{"compound": "B1 MgO", "system": "Li incorporated on the Mg sublattice paired with Ti incorporated on the Mg sublattice, charge 0, spin 1/2, about Cs symmetry, nucleus: O with 1 Ti at 1.97 Å, 4 Mg at 2.08 to 2.18 Å and 1 Li at 2.24 Å, 1.97 Å from the atom with the most spin", "method": "PBEsol on HSE06 geometries", "isotropic ¹⁷O hyperfine coupling a [MHz]": 2.31, "axial ¹⁷O hyperfine coupling b (A∥ = a + 2b) [MHz]": -0.58, "quadrupole coupling eQVzz/h of ¹⁷O [MHz]": 0.52, "net spin on the atom (in its Voronoi cell) [electrons]": -0.008}
{"compound": "m-HfO2", "system": "Ba incorporated on the Hf sublattice paired with C incorporated on the O sublattice, charge +1, spin 1/2, on the O site with 3 Hf at a mean 2.08 Å, about C1 symmetry, nucleus: O with 1 C at 1.40 Å and 3 Hf at 2.23 to 2.40 Å, 1.4 Å from the atom with the most spin", "method": "HSE06", "remark": "this charge is never the stable one", "isotropic ¹⁷O hyperfine coupling a [MHz]": -17.9, "axial ¹⁷O hyperfine coupling b (A∥ = a + 2b) [MHz]": -17.9, "quadrupole coupling eQVzz/h of ¹⁷O [MHz]": -6.73, "field-gradient asymmetry η": 0.38, "net spin on the atom (in its Voronoi cell) [electrons]": 0.101, "net s spin on the atom (in its PAW sphere) [electrons]": 0.002}
{"compound": "θ-Al2O3", "system": "O monovacancy paired with the H interstitial, charge 0, spin 1/2, on the O site with 3 Al at a mean 1.79 Å, about Cs symmetry, nucleus: O with 3 Al at 1.76 to 1.87 Å, 3.07 Å from the atom with the most spin", "method": "HSE06", "remark": "this charge is never the stable one", "isotropic ¹⁷O hyperfine coupling a [MHz]": -14.7, "axial ¹⁷O hyperfine coupling b (A∥ = a + 2b) [MHz]": -2.26, "quadrupole coupling eQVzz/h of ¹⁷O [MHz]": 3.12, "field-gradient asymmetry η": 0.20, "net spin on the atom (in its Voronoi cell) [electrons]": 0.025, "net s spin on the atom (in its PAW sphere) [electrons]": 0.002}
{"compound": "zincite (ZnO)", "system": "Ag incorporated on the Zn sublattice paired with a Zn monovacancy, charge -2, spin 1/2, about Cs symmetry, nucleus: O with 3 Zn at 1.92 to 1.97 Å and 1 Ag at 2.07 Å, 2.07 Å from the atom with the most spin", "method": "DD-PBE0 on HSE06 geometries", "isotropic ¹⁷O hyperfine coupling a [MHz]": -12.8, "axial ¹⁷O hyperfine coupling b (A∥ = a + 2b) [MHz]": -12.7, "quadrupole coupling eQVzz/h of ¹⁷O [MHz]": -0.91, "net spin on the atom (in its Voronoi cell) [electrons]": 0.073}
{"compound": "monoclinic ZrO2", "system": "Ti incorporated on the Zr sublattice paired with interstitial O, charge -1, spin 1/2, about C1 symmetry, nucleus: O with 2 O at 2.04 to 2.34 Å and 3 Zr at 2.13 to 2.32 Å, part of the defect and with the most spin", "method": "PBEsol on HSE06 geometries", "remark": "this charge is never the stable one", "isotropic ¹⁷O hyperfine coupling a [MHz]": -37.8, "axial ¹⁷O hyperfine coupling b (A∥ = a + 2b) [MHz]": -82.2, "quadrupole coupling eQVzz/h of ¹⁷O [MHz]": -6.88, "net spin on the atom (in its Voronoi cell) [electrons]": 0.522}
{"compound": "antiferrodistortive TiSrO3", "system": "Cr incorporated on the Ti sublattice, charge 0, spin 1, about C1 symmetry, nucleus: O with 1 Ti at 1.92 Å, 1 Cr at 1.96 Å and 2 Sr at 2.68 to 2.69 Å, 1.96 Å from the atom with the most spin", "method": "DD-PBE0 on HSE06 geometries", "remark": "some of the distortion may be the host's own", "isotropic ¹⁷O hyperfine coupling a [MHz]": 1.51, "axial ¹⁷O hyperfine coupling b (A∥ = a + 2b) [MHz]": 1.93, "quadrupole coupling eQVzz/h of ¹⁷O [MHz]": -2.90, "net spin on the atom (in its Voronoi cell) [electrons]": 0.032}
{"compound": "monoclinic Ga2O3", "system": "Ca incorporated on the Ga sublattice, charge +1, spin 1, on the Ga site with 6 O at a mean 2.00 Å, about C1 symmetry, nucleus: O with 3 Ga at 1.84 to 1.98 Å, 2.73 Å from the atom with the most spin", "method": "r²SCAN on HSE06 geometries", "remark": "in a test radical the isotropic part was over 25% off the all-electron value", "isotropic ¹⁷O hyperfine coupling a [MHz]": -13.1, "axial ¹⁷O hyperfine coupling b (A∥ = a + 2b) [MHz]": -11.2}
{"compound": "HfZrO4", "space_group": "Pc", "system": "Mn on Hf's site, polar orthorhombic phase, Hf and Zr in alternate (001) planes, charge -2, spin 5/2, about C1 symmetry, nucleus: O with 2 Zr at 1.97 to 2.07 Å and 1 Mn at 2.21 Å, 2.21 Å from the atom with the most spin, mean of 2 alike", "method": "HSE06", "isotropic ¹⁷O hyperfine coupling a [MHz]": -6.85, "axial ¹⁷O hyperfine coupling b (A∥ = a + 2b) [MHz]": -1.09, "net spin on the atom (in its Voronoi cell) [electrons]": 0.041, "net s spin on the atom (in its PAW sphere) [electrons]": 0.004, "net p spin on the atom (in its PAW sphere) [electrons]": 0.017}
{"compound": "anatase TiO2", "space_group": "I41/amd", "system": "Cr incorporated on the Ti sublattice, charge +1, spin 1/2, about Cs symmetry, nucleus: O with 1 Cr at 1.63 Å and 2 Ti at 2.24 to 2.35 Å, 1.63 Å from the atom with the most spin", "method": "PBEsol on HSE06 geometries", "isotropic ¹⁷O hyperfine coupling a [MHz]": 4.71, "axial ¹⁷O hyperfine coupling b (A∥ = a + 2b) [MHz]": 5.01, "quadrupole coupling eQVzz/h of ¹⁷O [MHz]": 1.75, "net spin on the atom (in its Voronoi cell) [electrons]": -0.089}
{"compound": "rutile GeO2", "system": "As incorporated on the Ge sublattice paired with a Ge monovacancy, charge -2, spin 1/2, about C1 symmetry, nucleus: O with 3 Ge at 1.87 to 1.92 Å, 2.65 Å from the atom with the most spin", "method": "PBEsol on HSE06 geometries", "isotropic ¹⁷O hyperfine coupling a [MHz]": -0.15, "axial ¹⁷O hyperfine coupling b (A∥ = a + 2b) [MHz]": -5.42, "quadrupole coupling eQVzz/h of ¹⁷O [MHz]": 7.00, "net spin on the atom (in its Voronoi cell) [electrons]": 0.030}
{"compound": "cubic Y2O3", "space_group": "Ia-3", "system": "Ge incorporated on the Y sublattice paired with the H interstitial, charge +1, spin 1/2, on the Y site with 6 O at a mean 2.28 Å, about C1 symmetry, nucleus: O with 3 Y at 2.23 to 2.25 Å, 2.59 Å from the atom with the most spin", "method": "PBEsol on HSE06 geometries", "remark": "this charge is never the stable one", "isotropic ¹⁷O hyperfine coupling a [MHz]": -30.9, "axial ¹⁷O hyperfine coupling b (A∥ = a + 2b) [MHz]": -12.4, "quadrupole coupling eQVzz/h of ¹⁷O [MHz]": -1.48, "net spin on the atom (in its Voronoi cell) [electrons]": 0.088}
{"compound": "alpha-quartz SiO2", "space_group": "P3221", "system": "N incorporated on the O sublattice paired with the Na interstitial, charge -1, spin 1/2, about C1 symmetry, nucleus: O with 2 Si at 1.59 to 1.66 Å, 1.66 Å from the atom with the most spin", "method": "HSE06", "remark": "this charge is never the stable one", "isotropic ¹⁷O hyperfine coupling a [MHz]": -15.9, "axial ¹⁷O hyperfine coupling b (A∥ = a + 2b) [MHz]": -1.94, "quadrupole coupling eQVzz/h of ¹⁷O [MHz]": -5.37, "field-gradient asymmetry η": 0.45, "net spin on the atom (in its Voronoi cell) [electrons]": 0.014, "net s spin on the atom (in its PAW sphere) [electrons]": 0.002}
{"compound": "hafnon (HfSiO4)", "system": "Ti incorporated on the Hf sublattice paired with Y incorporated on the Hf sublattice, charge 0, spin 1/2, about C1 symmetry, nucleus: O with 1 Si at 1.67 Å, 1 Ti at 2.04 Å and 1 Hf at 2.69 Å, 2.21 Å from the atom with the most spin", "method": "HSE06", "isotropic ¹⁷O hyperfine coupling a [MHz]": -65.8, "axial ¹⁷O hyperfine coupling b (A∥ = a + 2b) [MHz]": -69.2, "quadrupole coupling eQVzz/h of ¹⁷O [MHz]": 7.34, "field-gradient asymmetry η": 0.74, "net spin on the atom (in its Voronoi cell) [electrons]": 0.426, "net s spin on the atom (in its PAW sphere) [electrons]": 0.011}